DFT results

tetragonal Cu2MgSnTe4 (space group I-4), (110) surface plane, top layer Te, then CuMg, from the bulk band edges | r2SCAN+rVV10 | electron affinity 5.0 eV